TiSSe (P3m1), two-dimensional crystal, N = 2 layers; LDA (remark: doubtful); work function: 5.69 eV
PdNi(11-20) (R-3m), slab thickness = 8.1 Å; PBE; work function: 4.65 eV
ordered Sc0.5In0.5N(11-20) (R-3m), slab thickness = 8.2 Å; LDA; work function: 4.52 eV
WGeSi, thin (110)-oriented layer, ≈9 Å thick, Ge → Pt substitution at the outermost Ge sites; SCAN; work function: 5.10 eV